Simulation summary

| Formula | Symmetry | Case | Functional | Result | experiment |
|---|---|---|---|---|---|
| Al<sub>4</sub>Y<sub>3</sub>Ba<sub>4</sub>NaO<sub>15</sub> | P6<sub>3</sub>mc | temperature: 300 | Boltzmann equation in PET-MAD, on a structure that the potential relaxed and DFT didn't | directionally averaged lattice contribution to the thermal conductivity at 300 K (MLFF + BTE) 1.98 W/mK; lattice thermal conductivity along the most conductive direction at 300 K from the Boltzmann transport equation with a machine-learned potential 2.37 W/mK; smallest eigenvalue of κ<sub>lat</sub> (ML potential, phonon BTE, T = 300 K) 1.79 W/mK; κ<sub>ph</sub> anisotropy ratio (max/min, 300 K, MLFF + BTE) 1.33; isotropic average of κ<sub>l</sub> at 300 K in the absence of isotopic disorder (MLFF-based Boltzmann transport calculation) 1.98 W/mK; MLIP-predicted mean relative line width of the phonon modes at 300 K from the Peierls-Boltzmann equation 2.45 % | - |
| Al<sub>2</sub>InZnAs<sub>3</sub>Se | Cm | temperature: 300 | Boltzmann equation in PET-MAD, on a structure that the potential relaxed and DFT didn't | directionally averaged lattice contribution to the thermal conductivity at 300 K (MLFF + BTE) 12.30 W/mK; lattice thermal conductivity along the most conductive direction at 300 K from the Boltzmann transport equation with a machine-learned potential 13.27 W/mK; smallest eigenvalue of κ<sub>lat</sub> (ML potential, phonon BTE, T = 300 K) 11.19 W/mK; κ<sub>ph</sub> anisotropy ratio (max/min, 300 K, MLFF + BTE) 1.19; isotropic average of κ<sub>l</sub> at 300 K in the absence of isotopic disorder (MLFF-based Boltzmann transport calculation) 12.48 W/mK; MLIP-predicted mean relative line width of the phonon modes at 300 K from the Peierls-Boltzmann equation 0.80 % | - |
| cesium sodium zinc oxide (CsNaZn<sub>3</sub>O<sub>4</sub>) | P2<sub>1</sub>/c | temperature: 300 | Boltzmann equation in PET-MAD, on a structure that the potential relaxed and DFT didn't | directionally averaged lattice contribution to the thermal conductivity at 300 K (MLFF + BTE) 1.25 W/mK; lattice thermal conductivity along the most conductive direction at 300 K from the Boltzmann transport equation with a machine-learned potential 1.29 W/mK; smallest eigenvalue of κ<sub>lat</sub> (ML potential, phonon BTE, T = 300 K) 1.22 W/mK; κ<sub>ph</sub> anisotropy ratio (max/min, 300 K, MLFF + BTE) 1.06; isotropic average of κ<sub>l</sub> at 300 K in the absence of isotopic disorder (MLFF-based Boltzmann transport calculation) 1.25 W/mK; MLIP-predicted mean relative line width of the phonon modes at 300 K from the Peierls-Boltzmann equation 3.88 % | - |
| thallium copper molybdenum telluride (Tl<sub>2</sub>Cu<sub>2</sub>Mo<sub>9</sub>Te<sub>11</sub>) | C2/c | temperature: 300 | Boltzmann equation in PET-MAD, on a structure that the potential relaxed and DFT didn't | directionally averaged lattice contribution to the thermal conductivity at 300 K (MLFF + BTE) 0.69 W/mK; lattice thermal conductivity along the most conductive direction at 300 K from the Boltzmann transport equation with a machine-learned potential 0.82 W/mK; smallest eigenvalue of κ<sub>lat</sub> (ML potential, phonon BTE, T = 300 K) 0.57 W/mK; κ<sub>ph</sub> anisotropy ratio (max/min, 300 K, MLFF + BTE) 1.44; isotropic average of κ<sub>l</sub> at 300 K in the absence of isotopic disorder (MLFF-based Boltzmann transport calculation) 0.69 W/mK; MLIP-predicted mean relative line width of the phonon modes at 300 K from the Peierls-Boltzmann equation 2.23 % | - |
| AgBe2AlO4 | R-3m | temperature: 300 | Boltzmann equation in PET-MAD, on a structure that the potential relaxed and DFT didn't | directionally averaged lattice contribution to the thermal conductivity at 300 K (MLFF + BTE) 64.15 W/mK; lattice thermal conductivity along the most conductive direction at 300 K from the Boltzmann transport equation with a machine-learned potential 86.49 W/mK; smallest eigenvalue of κ<sub>lat</sub> (ML potential, phonon BTE, T = 300 K) 19.47 W/mK; κ<sub>ph</sub> anisotropy ratio (max/min, 300 K, MLFF + BTE) 4.44; isotropic average of κ<sub>l</sub> at 300 K in the absence of isotopic disorder (MLFF-based Boltzmann transport calculation) 66.00 W/mK; MLIP-predicted mean relative line width of the phonon modes at 300 K from the Peierls-Boltzmann equation 0.48 % | - |
| AlInHgSiAs<sub>4</sub> | I-4 | temperature: 300, grain: 50 | Boltzmann equation in PET-MAD, on a structure that the potential relaxed and DFT didn't | directionally averaged lattice contribution to the thermal conductivity at 300 K (MLFF + BTE) 5.84 W/mK; lattice thermal conductivity along the most conductive direction at 300 K from the Boltzmann transport equation with a machine-learned potential 6.01 W/mK; smallest eigenvalue of κ<sub>lat</sub> (ML potential, phonon BTE, T = 300 K) 5.49 W/mK; κ<sub>ph</sub> anisotropy ratio (max/min, 300 K, MLFF + BTE) 1.09; isotropic average of κ<sub>l</sub> at 300 K in the absence of isotopic disorder (MLFF-based Boltzmann transport calculation) 5.86 W/mK; MLIP-predicted mean relative line width of the phonon modes at 300 K from the Peierls-Boltzmann equation 1.05 % | - |
| NaCs<sub>2</sub>P<sub>3</sub>O<sub>9</sub> | P2<sub>1</sub>3 | temperature: 300 | Boltzmann equation in PET-MAD, on a structure that the potential relaxed and DFT didn't | directionally averaged lattice contribution to the thermal conductivity at 300 K (MLFF + BTE) 0.41 W/mK; lattice thermal conductivity along the most conductive direction at 300 K from the Boltzmann transport equation with a machine-learned potential 0.41 W/mK; smallest eigenvalue of κ<sub>lat</sub> (ML potential, phonon BTE, T = 300 K) 0.41 W/mK; κ<sub>ph</sub> anisotropy ratio (max/min, 300 K, MLFF + BTE) 1.00; isotropic average of κ<sub>l</sub> at 300 K in the absence of isotopic disorder (MLFF-based Boltzmann transport calculation) 0.41 W/mK; MLIP-predicted mean relative line width of the phonon modes at 300 K from the Peierls-Boltzmann equation 6.60 % | - |
| Ga3O4 | P2/m | temperature: 300 | Boltzmann equation in PET-MAD, on a structure that the potential relaxed and DFT didn't | directionally averaged lattice contribution to the thermal conductivity at 300 K (MLFF + BTE) 7.80 W/mK; lattice thermal conductivity along the most conductive direction at 300 K from the Boltzmann transport equation with a machine-learned potential 10.83 W/mK; smallest eigenvalue of κ<sub>lat</sub> (ML potential, phonon BTE, T = 300 K) 4.09 W/mK; κ<sub>ph</sub> anisotropy ratio (max/min, 300 K, MLFF + BTE) 2.65; isotropic average of κ<sub>l</sub> at 300 K in the absence of isotopic disorder (MLFF-based Boltzmann transport calculation) 7.84 W/mK; MLIP-predicted mean relative line width of the phonon modes at 300 K from the Peierls-Boltzmann equation 2.40 % | - |
| BeSi2S | R3m | temperature: 300, grain: 20 | Boltzmann equation in PET-MAD, on a structure that the potential relaxed and DFT didn't | directionally averaged lattice contribution to the thermal conductivity at 300 K (MLFF + BTE) 35.98 W/mK; lattice thermal conductivity along the most conductive direction at 300 K from the Boltzmann transport equation with a machine-learned potential 37.53 W/mK; smallest eigenvalue of κ<sub>lat</sub> (ML potential, phonon BTE, T = 300 K) 32.90 W/mK; κ<sub>ph</sub> anisotropy ratio (max/min, 300 K, MLFF + BTE) 1.14; isotropic average of κ<sub>l</sub> at 300 K in the absence of isotopic disorder (MLFF-based Boltzmann transport calculation) 36.88 W/mK; MLIP-predicted mean relative line width of the phonon modes at 300 K from the Peierls-Boltzmann equation 0.80 % | - |
| CaNaO$_{12}$Rb$_{3}$W$_{3}$ | Ia$\bar{3}$ | temperature: 300 | Boltzmann equation in PET-MAD, on a structure that the potential relaxed and DFT didn't | directionally averaged lattice contribution to the thermal conductivity at 300 K (MLFF + BTE) 0.89 W/mK; lattice thermal conductivity along the most conductive direction at 300 K from the Boltzmann transport equation with a machine-learned potential 0.89 W/mK; smallest eigenvalue of κ<sub>lat</sub> (ML potential, phonon BTE, T = 300 K) 0.89 W/mK; κ<sub>ph</sub> anisotropy ratio (max/min, 300 K, MLFF + BTE) 1.00; isotropic average of κ<sub>l</sub> at 300 K in the absence of isotopic disorder (MLFF-based Boltzmann transport calculation) 0.89 W/mK; MLIP-predicted mean relative line width of the phonon modes at 300 K from the Peierls-Boltzmann equation 4.60 % | - |
| AlMg<sub>2</sub>Ca<sub>2</sub>ON<sub>3</sub> | P6<sub>3</sub>mc | temperature: 300, grain: 20 | Boltzmann equation in PET-MAD, on a structure that the potential relaxed and DFT didn't | directionally averaged lattice contribution to the thermal conductivity at 300 K (MLFF + BTE) 6.47 W/mK; lattice thermal conductivity along the most conductive direction at 300 K from the Boltzmann transport equation with a machine-learned potential 7.43 W/mK; smallest eigenvalue of κ<sub>lat</sub> (ML potential, phonon BTE, T = 300 K) 4.54 W/mK; κ<sub>ph</sub> anisotropy ratio (max/min, 300 K, MLFF + BTE) 1.64; isotropic average of κ<sub>l</sub> at 300 K in the absence of isotopic disorder (MLFF-based Boltzmann transport calculation) 6.56 W/mK; MLIP-predicted mean relative line width of the phonon modes at 300 K from the Peierls-Boltzmann equation 4.11 % | - |
| magnesium zirconium oxide (Mg<sub>4</sub>Zr<sub>15</sub>O<sub>34</sub>) | P-1 | temperature: 300 | Boltzmann equation in PET-MAD, on a structure that the potential relaxed and DFT didn't | directionally averaged lattice contribution to the thermal conductivity at 300 K (MLFF + BTE) 1.64 W/mK; lattice thermal conductivity along the most conductive direction at 300 K from the Boltzmann transport equation with a machine-learned potential 1.69 W/mK; smallest eigenvalue of κ<sub>lat</sub> (ML potential, phonon BTE, T = 300 K) 1.58 W/mK; κ<sub>ph</sub> anisotropy ratio (max/min, 300 K, MLFF + BTE) 1.07; isotropic average of κ<sub>l</sub> at 300 K in the absence of isotopic disorder (MLFF-based Boltzmann transport calculation) 1.64 W/mK; MLIP-predicted mean relative line width of the phonon modes at 300 K from the Peierls-Boltzmann equation 5.30 % | - |
| ZnGa2O4 | Fd-3m | temperature: 300 | Boltzmann equation in PET-MAD, on a structure that the potential relaxed and DFT didn't | directionally averaged lattice contribution to the thermal conductivity at 300 K (MLFF + BTE) 21.06 W/mK; lattice thermal conductivity along the most conductive direction at 300 K from the Boltzmann transport equation with a machine-learned potential 21.06 W/mK; smallest eigenvalue of κ<sub>lat</sub> (ML potential, phonon BTE, T = 300 K) 21.06 W/mK; κ<sub>ph</sub> anisotropy ratio (max/min, 300 K, MLFF + BTE) 1.00; isotropic average of κ<sub>l</sub> at 300 K in the absence of isotopic disorder (MLFF-based Boltzmann transport calculation) 21.51 W/mK; MLIP-predicted mean relative line width of the phonon modes at 300 K from the Peierls-Boltzmann equation 1.61 % | thermal conductivity 22.1 W/(m K) (spinel, single crystal, 298 K) |
| zinc gallium nitride (Zn<sub>3</sub>Ga<sub>4</sub>N<sub>6</sub>) | P2<sub>1</sub>/c | temperature: 300 | Boltzmann equation in PET-MAD, on a structure that the potential relaxed and DFT didn't | directionally averaged lattice contribution to the thermal conductivity at 300 K (MLFF + BTE) 23.66 W/mK; lattice thermal conductivity along the most conductive direction at 300 K from the Boltzmann transport equation with a machine-learned potential 39.31 W/mK; smallest eigenvalue of κ<sub>lat</sub> (ML potential, phonon BTE, T = 300 K) 8.72 W/mK; κ<sub>ph</sub> anisotropy ratio (max/min, 300 K, MLFF + BTE) 4.51; isotropic average of κ<sub>l</sub> at 300 K in the absence of isotopic disorder (MLFF-based Boltzmann transport calculation) 27.63 W/mK; MLIP-predicted mean relative line width of the phonon modes at 300 K from the Peierls-Boltzmann equation 0.49 % | - |
| magnesium tin tantalum oxide (Mg<sub>2</sub>SnTa<sub>2</sub>O<sub>9</sub>) | R-3c | temperature: 300 | Boltzmann equation in PET-MAD, on a structure that the potential relaxed and DFT didn't | directionally averaged lattice contribution to the thermal conductivity at 300 K (MLFF + BTE) 6.37 W/mK; lattice thermal conductivity along the most conductive direction at 300 K from the Boltzmann transport equation with a machine-learned potential 6.76 W/mK; smallest eigenvalue of κ<sub>lat</sub> (ML potential, phonon BTE, T = 300 K) 6.18 W/mK; κ<sub>ph</sub> anisotropy ratio (max/min, 300 K, MLFF + BTE) 1.09; isotropic average of κ<sub>l</sub> at 300 K in the absence of isotopic disorder (MLFF-based Boltzmann transport calculation) 6.42 W/mK; MLIP-predicted mean relative line width of the phonon modes at 300 K from the Peierls-Boltzmann equation 1.68 % | - |
| GeSi2N4 | Pm | temperature: 300 | Boltzmann equation in PET-MAD, on a structure that the potential relaxed and DFT didn't | directionally averaged lattice contribution to the thermal conductivity at 300 K (MLFF + BTE) 76.86 W/mK; isotropic average of κ<sub>l</sub> at 300 K in the absence of isotopic disorder (MLFF-based Boltzmann transport calculation) 85.37 W/mK; MLIP-predicted mean relative line width of the phonon modes at 300 K from the Peierls-Boltzmann equation 0.20 %; relative weight of the Wigner coherence term in κ<sub>lat</sub> at 300 K (BTE with an ML interatomic potential) 0.00 %; fractional four-phonon scattering rate Γ<sub>4</sub>/Γ<sub>tot</sub> of heat-carrying phonons at 300 K from the Boltzmann transport equation (BTE) using an ML interatomic potential 3.0 %; phonon MFP at 50% of cumulative κ<sub>L</sub> at 300 K from the Boltzmann transport equation with an MLIP 177.3 nm | - |